Computed values

near-interface hydrogen interstitial in SiO2/Si(001) model 2, 0.1 Å into the Si from interface 2, bonded to 2 Si at charge +1, bonded to 1 Si at charge -1
functional: HISS
remark: one site in one model; shallow levels aren't counted
stable charge state q for EF = EV (Si): 1 e
equilibrium charge state at EF = EC in Si: 0.00 e

Si dangling bond (two Si and one O back bonds) near the interface of Al-doped HfO2/SiO2/Si(001), 0.5 Å into the Si from interface 4, the lower (001) face of Si against SiO2
functional: HISS
remark: one site in one model; shallow levels aren't counted
stable charge state q for EF = EV (Si): 1 e
equilibrium charge state at EF = EC in Si: 0.00 e